Computed values

| compound | symmetry | case | functional | calculated bandgap energy [eV] |
|---|---|---|---|---|
| Ni2AuCuIn8 | P422 | - | HSEsol | 0.00 |
| Al2SSeTe | No. 1 | ordered P1 structure with 62% unlike-atom pairs | DFT-LDA | 1.50 |